DFT results

r2SCAN+rVV10 with HSE06 band edges run on hexagonal GaS(0001)/hexagonal InN(0001)A interface finished: valence offset (film less substrate) = -0.02 eV, conduction offset (film less substrate) = 1.57 eV